At the ωB97M-V//r2SCAN+rVV10 level, the reaction Ru(tmm)(CO)3 → RuC7H6O3* (in which the surface's O-H bond parts; Ru(tmm)(CO)3 = tricarbonyl(trimethylenemethane)ruthenium) at a full inhibitor layer of aniline (bound by aniline + OH* → C6H6N* + H2O; 3.3 per nm²), less one molecule per cell, on La2O3(0001) (hexagonal, hydroxylated, 10.0 OH/nm²) (1.20 nm² cell) (remark: not checked against measurements; other bonds change too; the slab has a lower form; the surface has many forms, and lower ones may exist) shows an E(adsorbed products) − E(separated reactants) of -0.59 eV.
According to r2SCAN+rVV10, the reaction N-H* + Hf(NEtMe)4 → N-Hf(NEtMe)3* + HNEtMe (Hf(NEtMe)4 = tetrakis(ethylmethylamido)hafnium) on NH2-terminated α-cristobalite SiO2(101) (4.9 NH2/nm²) (1.63 nm² cell) (remark: not checked against measurements; the slab has a lower form; the surface is metastable, as it has a lower form) has an E(adsorbed products) − E(separated reactants) of -1.23 eV, an energy of the separated products relative to the separated reactants of -0.72 eV and an E_des of the gaseous product of 0.52 eV.
According to optB88-vdW//r2SCAN+rVV10, the reaction CoCp(CO)2 → Co(C5H5)(CO)* + CO (CoCp(CO)2 = dicarbonyl(cyclopentadienyl)cobalt) on amorphous HfO2 with 6.7 OH per nm² (1.19 nm² cell) (remark: not checked against measurements; one patch of a glass that a learned potential made; other bonds change too) has an E(adsorbed products) − E(separated reactants) of 0.16 eV, an energy of the separated products relative to the separated reactants of 0.45 eV and an E_des of the gaseous product of 0.29 eV.
At the r2SCAN+rVV10 level, the reaction GaCl3 → GaCl2* + Cl* at a full inhibitor layer of aniline (bound by aniline + OH* → C6H6N* + H2O; 4.5 per nm²), less one molecule per cell, on amorphous Al2O3 film surface with an areal OH density of 7.2/nm² (1.11 nm² cell) (remark: not checked against measurements; one patch of a glass that a learned potential made; the slab has a lower form) shows an E(adsorbed products) − E(separated reactants) of -1.54 eV.
According to r2SCAN+rVV10, the reaction [C4H9S]* + Mo(CO)6 → [C4H9S]Mo(CO)5* + CO at a full inhibitor layer of butanethiol (bound by BuSH → C4H9S* + ½ H2; 5.6 per nm²), less one molecule per cell, on bare TiN(100) (1.78 nm² cell) (remark: not checked against measurements; the reference layer relaxed to a lower form) has an E(adsorbed products) − E(separated reactants) of 1.17 eV and an energy of the separated products relative to the separated reactants of 0.97 eV.
According to ωB97M-V//r2SCAN+rVV10, the reaction N-H* + MoO2Br2 → N-MoO2Br* + HBr on AlN(0001) with three NH2 and one NH3 per four surface Al atoms (1.00 nm² cell) (remark: not checked against measurements; the polar slab has an unscreened field) has an annealed-surface reaction energy, separated reactants to separated products of -0.25 eV.
At the ωB97M-V//r2SCAN+rVV10 level, the reaction O-H* + Hf(NEtMe)4 → O-Hf(NEtMe)3* + HNEtMe (Hf(NEtMe)4 = tetrakis(ethylmethylamido)hafnium) on 4H-SiC(0001), with one OH on each top Si atom (1.80 nm² cell) (remark: not checked against measurements; on the hexagonally stacked one of this polytype's two terraces) shows an energy of the separated products relative to the separated reactants of -1.57 eV and an annealed-surface reaction energy, separated reactants to separated products of -2.06 eV.
At the rev-vdW-DF2//r2SCAN+rVV10 level, the reaction MoO2Cl2 → MoO2Cl* + Cl* at a full inhibitor layer of aniline (bound by aniline → aniline*; 1.3 per nm²), less one molecule per cell, on clean Ir(111) surface (1.59 nm² cell) (remark: not checked against measurements) shows an E(adsorbed products) − E(separated reactants) of -2.30 eV.